Q: What does r2SCAN on HSE06 geometries give for Mg on Hf's site next to Ta on Hf's site in monoclinic HfO2 in P21/c (charge 0, spin 1/2, about C1 symmetry, nucleus: O with 3 Hf at 2.03 to 2.15 Å, 2.81 Å from the atom with the most spin) (remark: this charge is never the stable one; in a test radical the isotropic part was over 25% off the all-electron value)?
A: The ¹⁷O A_iso is -9.30 MHz and the A_dip(¹⁷O) (A∥ = A_iso + 2A_dip) is -8.76 MHz.